Calculated properties

KFePtO4 in Pmmn, no. 59 by Boltzmann equation in r2SCAN+U → coherence fraction κC/κL at 300 K (r2SCAN+U, BTE) 3.69 %, mode-averaged phonon linewidth normalized by frequency at 300 K in r2SCAN with a Hubbard U correction 1.4 %
Pt2TiO6 in Pbcn by Boltzmann equation in r2SCAN+U → coherence fraction κC/κL at 300 K (r2SCAN+U, BTE) 1.43 %, ratio of maximum to minimum directional lattice thermal conductivity at 300 K from the Boltzmann transport equation with r2SCAN+U 1.97, lowest directional κL at 300 K (r2SCAN+U, phonon BTE) 15.84 W/m-K, r2SCAN+U BTE mode-averaged phonon linewidth normalized by frequency at 300 K 0.88 %, r2SCAN+U BTE lattice thermal conductivity κ_lat at 300 K, averaged over x, y and z 24.18 W/m-K
SrHfV2O8 in P21/c by Boltzmann equation in r2SCAN+U → coherence fraction κC/κL at 300 K (r2SCAN+U, BTE) 34.66 %, ratio of maximum to minimum directional lattice thermal conductivity at 300 K from the Boltzmann transport equation with r2SCAN+U 1.60, lowest directional κL at 300 K (r2SCAN+U, phonon BTE) 1.50 W/m-K, mode-averaged phonon linewidth normalized by frequency at 300 K in r2SCAN with a Hubbard U correction 2.7 %, average κ_lat (r2SCAN+U, 300 K) 1.94 W/m-K
Zn2NiSeO6 in C2/c, no. 15 by Boltzmann equation in r2SCAN+U → coherence fraction κC/κL at 300 K (r2SCAN+U, BTE) 3.00 %, mode-averaged phonon linewidth normalized by frequency at 300 K in r2SCAN with a Hubbard U correction 1.6 %
Mg2VO3 in P-3m1, no. 164 by Boltzmann equation in r2SCAN+U → coherence fraction κC/κL at 300 K (r2SCAN+U, BTE) 0.82 %, r2SCAN+U BTE mode-averaged phonon linewidth normalized by frequency at 300 K 0.62 %
O1-nickel dioxide by Boltzmann equation in r2SCAN+U+rVV10 → coherence fraction κC/κL at 300 K (r2SCAN+U, BTE) 0.06 %, lowest directional κL at 300 K (r2SCAN+U, phonon BTE) 5.38 W/m-K, ratio of maximum to minimum directional lattice thermal conductivity at 300 K from the Boltzmann transport equation with r2SCAN+U 77.41, r2SCAN+U BTE mode-averaged phonon linewidth normalized by frequency at 300 K 0.17 %, r2SCAN+U BTE lattice thermal conductivity κ_lat at 300 K, averaged over x, y and z 279.42 W/m-K
iron vanadate-I by Boltzmann equation in r2SCAN+U → coherence fraction κC/κL at 300 K (r2SCAN+U, BTE) 16.88 %, r2SCAN+U BTE mode-averaged phonon linewidth normalized by frequency at 300 K 2.52 %
β-copper(II) orthovanadate by Boltzmann equation in r2SCAN+U → coherence fraction κC/κL at 300 K (r2SCAN+U, BTE) 8.50 %, mode-averaged phonon linewidth normalized by frequency at 300 K in r2SCAN with a Hubbard U correction 2.1 %
Rb4Cu6O5 in P31m, no. 157 by Boltzmann equation in r2SCAN+U → coherence fraction κC/κL at 300 K (r2SCAN+U, BTE) 34.00 %, ratio of maximum to minimum directional lattice thermal conductivity at 300 K from the Boltzmann transport equation with r2SCAN+U 1.46, lowest directional κL at 300 K (r2SCAN+U, phonon BTE) 0.42 W/m-K, r2SCAN+U BTE mode-averaged phonon linewidth normalized by frequency at 300 K 4.90 %, average κ_lat (r2SCAN+U, 300 K) 0.55 W/m-K
V2SiO5 in Fddd, no. 70 by Boltzmann equation in r2SCAN+U → coherence fraction κC/κL at 300 K (r2SCAN+U, BTE) 6.89 %, r2SCAN+U BTE mode-averaged phonon linewidth normalized by frequency at 300 K 1.43 %
NaFePtO4 in P21/c, no. 14 by Boltzmann equation in r2SCAN+U → coherence fraction κC/κL at 300 K (r2SCAN+U, BTE) 6.07 %, mode-averaged phonon linewidth normalized by frequency at 300 K in r2SCAN with a Hubbard U correction 1.3 %
Nd3Ni2TaO9 in P21/c, no. 14 by Boltzmann equation in r2SCAN+U → coherence fraction κC/κL at 300 K (r2SCAN+U, BTE) 18.39 %, mode-averaged phonon linewidth normalized by frequency at 300 K in r2SCAN with a Hubbard U correction 2.5 %